Simulation summary

Cu2Ga2S3Se [Cm, no. 8] was studied in MS-B86bl (remark: doubtful: it includes the strain energy of another functional's geometry), where its formation enthalpy equals -0.29 eV/atom.
Ga5AlP4Sb2 [Pmm2, no. 25] was studied in PBEsol, where its V/N equals 22.7 Å³/atom.
Within PET-OMAD-S (machine-learned potential), ZnGa4As4S [R3m] (remark: without LO-TO splitting) is found to have a highest optical phonon frequency at Γ of 335 cm-1.
Within PBEsol+D3, Ba2AgO2F [R-3m, no. 166] (remark: doubtful) is found to have a harmonic mean of the directional hole effective masses of 2.604 m_e.
Within rVV10, Li2TeI6 [P-31m, no. 162] is found to have a formation enthalpy of -0.97 eV/atom.
VSnS2Se2 [P-3m1, no. 164] was studied in rVV10, where its formation enthalpy equals -0.53 eV/atom.
BaSiF6 [R-3] was studied in PBEsol (remark: without LO-TO splitting), where its highest optical phonon frequency at Γ equals 710 cm-1.
Ti3PtN [Pm-3m, no. 221] was studied in HSE06, where its Poisson's ratio νH in the Hill approximation equals 0.258, its aggregate compressional wave velocity VP equals 6.789 km s⁻¹, its polycrystalline transverse sound velocity equals 3.876 km s⁻¹ and its Debye temperature (elastic) equals 539.6 K.